Computed values

formula	method	result
H3Si–SiH3 bond insertion by Al(SiH3)	MP2 (Psi4)	ΔE‡ for insertion 21.72 kJ mol⁻¹; reaction energy ΔE -130.35 kJ mol⁻¹; triplet energy of the inserting species relative to its singlet 126.51 kJ mol⁻¹
H3Si–SnH3 bond insertion by Al(SH)	CCSD(T) at the basis limit	ΔE‡ for insertion 66.55 kJ mol⁻¹; reaction energy ΔE -109.09 kJ mol⁻¹; triplet energy of the inserting species relative to its singlet 232.27 kJ mol⁻¹
H3Si–Cl bond activation via SiHF insertion	MP2 (PySCF)	ΔE‡ for insertion 11.93 kJ mol⁻¹; reaction energy ΔE -203.00 kJ mol⁻¹
H3Si–F bond activation via SiHCl insertion	OrbMol (a learned potential, on PBE0 structures)	ΔE‡ for insertion 24.65 kJ mol⁻¹; reaction energy ΔE -183.12 kJ mol⁻¹
H3Si–GeH3 bond insertion by CHF	ωB97M-V (Psi4, def2-TZVPD)	ΔE‡ for insertion 1.96 kJ mol⁻¹; reaction energy ΔE -318.35 kJ mol⁻¹; triplet energy of the inserting species relative to its singlet 68.05 kJ mol⁻¹
H3Si–SiH3 bond insertion by SiH2	OrbMol (a learned potential, on PBE0 structures)	ΔE‡ for insertion 3.31 kJ mol⁻¹; reaction energy ΔE -220.10 kJ mol⁻¹; triplet energy of the inserting species relative to its singlet 95.86 kJ mol⁻¹
H3Si–SiH3 bond insertion by Al(NH2)	CCSD(T) at the basis limit	ΔE‡ for insertion 121.69 kJ mol⁻¹; reaction energy ΔE -96.83 kJ mol⁻¹; triplet energy of the inserting species relative to its singlet 251.27 kJ mol⁻¹
H3Si–GeH3 bond insertion by Ga(SH)	MP2 (PySCF, basis: jun-cc-pV(Q+d)Z)	ΔE‡ for insertion 111.92 kJ mol⁻¹; reaction energy ΔE -66.33 kJ mol⁻¹
H3Si–SiH3 bond insertion by N(NH2)	CCSD(T) at the basis limit	ΔE‡ for insertion 12.62 kJ mol⁻¹; reaction energy ΔE -292.65 kJ mol⁻¹; triplet energy of the inserting species relative to its singlet 66.83 kJ mol⁻¹
H3Si–SiH3 bond insertion by B(OH)	OrbMol (a learned potential, on PBE0 structures)	ΔE‡ for insertion 73.54 kJ mol⁻¹; reaction energy ΔE -169.91 kJ mol⁻¹; triplet energy of the inserting species relative to its singlet 276.15 kJ mol⁻¹
H3Si–SiH3 bond insertion by In(CH3)	CCSD(T) at the basis limit	ΔE‡ for insertion 114.71 kJ mol⁻¹; reaction energy ΔE -41.74 kJ mol⁻¹; triplet energy of the inserting species relative to its singlet 196.70 kJ mol⁻¹
ClH2Si–F bond activation via AlF insertion	ωB97M-V (PySCF)	ΔE‡ for insertion 84.13 kJ mol⁻¹; reaction energy ΔE -73.33 kJ mol⁻¹
F3Si–SiF3 bond insertion by BCl	ωB97M-V (PySCF)	ΔE‡ for insertion 36.19 kJ mol⁻¹; reaction energy ΔE -232.47 kJ mol⁻¹; triplet energy of the inserting species relative to its singlet 253.31 kJ mol⁻¹
H3C–SnH3 bond insertion by B(OH)	MP2 (Psi4)	ΔE‡ for insertion 95.39 kJ mol⁻¹; reaction energy ΔE -245.42 kJ mol⁻¹; triplet energy of the inserting species relative to its singlet 270.87 kJ mol⁻¹
H3Si–SiH3 bond insertion by AlCl	HSE06 (PySCF)	ΔE‡ for insertion 120.22 kJ mol⁻¹; reaction energy ΔE -70.75 kJ mol⁻¹; triplet energy of the inserting species relative to its singlet 269.79 kJ mol⁻¹
H3Si–SiH3 bond insertion by CFCl	CCSD(T) at the basis limit	ΔE‡ for insertion 29.55 kJ mol⁻¹; reaction energy ΔE -256.92 kJ mol⁻¹; triplet energy of the inserting species relative to its singlet 154.64 kJ mol⁻¹
H3Si–SiH3 bond insertion by GeH(CH3)	OrbMol (a learned potential, on PBE0 structures)	ΔE‡ for insertion 11.85 kJ mol⁻¹; reaction energy ΔE -179.90 kJ mol⁻¹; triplet energy of the inserting species relative to its singlet 106.73 kJ mol⁻¹
the insertion of GaBr into H3C-SiH3	OrbMol (a learned potential, on PBE0 structures)	ΔE‡ for insertion 217.52 kJ mol⁻¹; reaction energy ΔE -3.37 kJ mol⁻¹; triplet energy of the inserting species relative to its singlet 149.92 kJ mol⁻¹
H3C–SiH3 bond insertion by SiH(SiH3)	CCSD(T) (PySCF, basis: jun-cc-pV(T+d)Z)	ΔE‡ for insertion 43.94 kJ mol⁻¹; reaction energy ΔE -219.25 kJ mol⁻¹; triplet energy of the inserting species relative to its singlet 57.77 kJ mol⁻¹
H3Si–SiH3 bond insertion by Al(SH)	CCSD(T) at the basis limit	ΔE‡ for insertion 110.43 kJ mol⁻¹; reaction energy ΔE -93.65 kJ mol⁻¹; triplet energy of the inserting species relative to its singlet 232.27 kJ mol⁻¹
H3Si–GeH3 bond insertion by BCl	MP2 (Psi4)	ΔE‡ for insertion 48.70 kJ mol⁻¹; reaction energy ΔE -224.92 kJ mol⁻¹; triplet energy of the inserting species relative to its singlet 217.95 kJ mol⁻¹
the insertion of B(OH) into H3C-SiH3	OrbMol (a learned potential, on PBE0 structures)	ΔE‡ for insertion 107.37 kJ mol⁻¹; reaction energy ΔE -201.20 kJ mol⁻¹; triplet energy of the inserting species relative to its singlet 276.15 kJ mol⁻¹
H3Sn–SnH3 bond insertion by GaBr	MP2 (Psi4)	ΔE‡ for insertion 102.62 kJ mol⁻¹; reaction energy ΔE -34.83 kJ mol⁻¹; triplet energy of the inserting species relative to its singlet 335.18 kJ mol⁻¹
H3Si–OSiH3 bond insertion by SiHCl	OrbMol (a learned potential, on PBE0 structures)	ΔE‡ for insertion -4.21 kJ mol⁻¹; reaction energy ΔE -189.36 kJ mol⁻¹